the MoGeO₄ (010) surface [Cmmm, #65] (t_film = 13.4 Å) was studied in DFT (PBE) (remark: not the ground state), where its largest local magnetic moment (spin contribution) equals 1.205 Bohr magnetons. Within DFT (r2SCAN), the neutral H interstitial in In₂NAs [R3m, #160] (-2% biaxial strain in the (0001) plane of the ordered structure, 28-atom supercell, referenced to the pure elements) is found to have an E_form of -0.13 eV. Within DFT (r2SCAN), the (111) surface of Cu [Fm-3m] (10.3 Å film) is found to have a mean density of states in a window of roughly ±0.2 eV centred on EF of 0.302 states/eV per atom. Within DFT (r2SCAN), the (001) facet of Ni-Al compound NiAl₂ [Immm, #71] (t_film = 16.0 Å) is found to have a mean density of states in a window of roughly ±0.2 eV centred on EF of 0.434 states/eV per atom. Within DFT (PBEsol), the (11-20) facet of magnesium zinc oxide MgZnO₂ [P3m1, #156] (t_film = 6.5 Å) is found to have a VBM depth below vacuum of 5.78 eV. Within DFT (r2SCAN), the copper zinc oxide CuZnO₂ [R3m, #160] is found to have a mean density of states in a window of roughly ±0.4 eV centred on EF of 0.624 states/eV per atom. Within HSE06@PBE, Al2AsSb [P-4m2] is found to have a computed largest spacing between adjacent energy levels near the Fermi level of 1.296 eV and a computed HOMO-LUMO gap of 1.296 eV. The (100) facet of WP₂ (tungsten diphosphide) [C2/m, #12] (t_film = 3.7 Å) was studied in DFT (PBEsol), where its mean density of states in a window of roughly ±0.2 eV centred on EF equals 0.578 states/eV per atom. An In substitutional on Mo (site 3 of 3) in titanium molybdenum nitride TiMo₃N₂ [Imm2, #44] (16.7% In doping) was studied in r²SCAN+rVV10, where its mean density of states in a window of roughly ±0.4 eV centred on EF equals 0.539 states/eV per atom. Within TPSS, ZrFe6Si6 [P6/mmm] (remark: not the ground state) is found to have a net magnetic moment μ of 0.59 Bohr magnetons per atom. the titanium niobium molybdenum carbide TiNb₃Mo₂C₃ [P3m1, #156] was studied in MACE-MPA-0 (machine-learned potential), where its C44 equals 48.53 GPa and its ν (Hill average) equals 0.354. Within DFT (PBEsol), a freestanding sheet of Zr₈S₁₂Te₃Se is found to have a mixing energy relative to isostructural Zr₂S₃Se and Zr₂S₃Te sheets of 1.485 meV atom⁻¹.